{"compound": "cubic Y2IrNi", "space_group": "Fm-3m", "system": "(110) face, t_film = 7.1 Å", "method": "BLYP", "remark": "doubtful: it includes the strain energy of another functional's geometry", "specific surface energy [J/m^2]": 1.09}
{"compound": "PdNi5", "space_group": "P-6m2", "system": "(11-20) surface, 5.1 Å film", "method": "vdW-DF-C09", "mean density of states in a window of roughly ±0.2 eV centred on EF [states/eV per atom]": 1.932, "spin polarization near the Fermi level [%]": -82.03, "maximum atom-resolved spin moment [Bohr magnetons]": 0.809}
{"compound": "Sn2PtS6", "system": "point defect Sn_S^0 (next to 3 Sn) in a sheet, 27-site supercell", "method": "r²SCAN", "remark": "doubtful", "IP [eV]": 5.97}
{"compound": "orthorhombic Mg3Sc4", "space_group": "Fmmm", "method": "GGA-PBEsol", "mean atomic volume [A^3/atom]": 23.1}
{"compound": "monoclinic Sc6As5Se", "space_group": "C2/m", "system": "(010) face, t_film = 5.7 Å", "method": "GGA-PBEsol", "electron work function [eV]": 4.06}
{"compound": "t-hafnium oxide", "system": "vanadium substituting for Hf, x_V = 6.25%", "expt.": "undoped HfO2 (phase not stated): band gap 5.55 eV", "method": "HSE", "calculated max. energy gap near EF [eV]": 2.981, "calculated energy of the lowest unoccupied state relative to the highest occupied state [eV]": 2.981, "total magnetic moment per cell [Bohr magnetons]": 1, "maximum atom-resolved spin moment [Bohr magnetons]": 0.819}
{"compound": "rhombohedral Ba2AuS2Br", "space_group": "R-3m", "method": "GGA-PBEsol", "remark": "doubtful", "hole eff. mass (directional harmonic avg.) [m₀]": 2.666}
{"compound": "MnGa4", "space_group": "R-3m", "system": "Ge substituting for Mn, 1 in 6", "method": "HISS", "mean density of states in a window of roughly ±0.4 eV centred on EF [states/eV per atom]": 0.282, "spin polarization near the Fermi level [%]": 1.86, "total magnetic moment per cell [Bohr magnetons]": 2.301, "maximum atom-resolved spin moment [Bohr magnetons]": 3.260}
{"compound": "monoclinic GeSi3C", "space_group": "Cm", "system": "point defect Va_C^0 (next to 1 Ge and 3 Si), 40-site supercell", "method": "OFR2", "mean density of states in a window of roughly ±0.4 eV centred on EF [states/eV per atom]": 0.155}
{"compound": "rhombohedral In7GaAs5Sb3", "space_group": "R3m", "system": "point defect As_i^0, 48-atom cell, chemical potentials of the pure elements", "method": "r²SCAN+D4", "remark": "doubtful: it includes the strain energy of another functional's geometry", "ΔEf [eV]": 2.40}
{"compound": "Hf5AlPb2", "system": "(101) film, about 7 Å thick, with Sn for the outermost Pb", "method": "r²SCAN", "mean density of states in a window of roughly ±0.2 eV centred on EF [states/eV per atom]": 0.772}
{"compound": "Sr2PdCuAs2", "space_group": "P-6m2", "system": "Ca substituting for Sr, 1 in 8", "method": "PET-MAD-S 1.6 (machine-learned potential)", "ΔE_sub [eV]": 0.13}
{"compound": "orthorhombic V5Au", "space_group": "Cmmm", "system": "point defect Pd_Au, 1 of 4 replaced", "method": "r²SCAN+SOC", "mean density of states in a window of roughly ±0.4 eV centred on EF [states/eV per atom]": 0.967}
{"compound": "BaMg4Pd", "space_group": "Pmma", "system": "neutral Ba vacancy, 24-atom cell, from the pure elements", "method": "PET-MAD-S 1.6 (machine-learned potential)", "ΔEf [eV]": 2.11}
{"compound": "tetragonal Ag8Al", "space_group": "I4/mmm", "system": "(100) face, t_film = 12.8 Å", "method": "r²SCAN+D4", "remark": "doubtful", "mean density of states in a window of roughly ±0.2 eV centred on EF [states/eV per atom]": 0.276}
{"compound": "monoclinic HfTiS4", "space_group": "P21/m", "system": "point defect S_i^0, 36-atom cell, chemical potentials of the pure elements", "method": "r²SCAN+D3(BJ)", "ΔEf [eV]": 1.03}
{"compound": "orthorhombic Ag2Te3", "space_group": "Immm", "method": "HISS", "mean density of states in a window of roughly ±0.2 eV centred on EF [states/eV per atom]": 0.197}
{"compound": "MoCr", "system": "(010)-cut slab, approximately 11 Å thick, {110} in cubic notation, with tantalum replacing the outermost chromium", "method": "rSCAN", "mean density of states in a window of roughly ±0.2 eV centred on EF [states/eV per atom]": 0.774}
{"compound": "tetragonal Ba2NiH4", "space_group": "I4/mmm", "method": "HSE", "remark": "doubtful: two programs disagree under PBEsol", "unit cell dimension c [Å]": 14.79}
{"compound": "Sc4AgIn2Ga", "space_group": "R-3m", "system": "(10-10) surface, 5.6 Å film", "method": "r²SCAN", "specific surface energy [J/m^2]": 1.26}
{"compound": "cubic Ba4ScBi3O12", "space_group": "Im-3m", "system": "point defect Va_O^0 (next to 2 Bi), 40-site supercell", "method": "r²SCAN", "mean density of states in a window of roughly ±0.4 eV centred on EF [states/eV per atom]": 0.068}
{"compound": "rhombohedral K3Ag3Sb2", "space_group": "R-3m", "method": "r²SCAN", "mean atomic volume [A^3/atom]": 31.1}
{"compound": "Ba3Cu2O6", "space_group": "I4/mmm", "method": "GGA-PBEsol", "E_f [eV atom⁻¹]": -1.78}
{"compound": "orthorhombic ZrSnSe4", "space_group": "Imm2", "method": "DFT-LDA", "mean atomic volume [A^3/atom]": 23.2}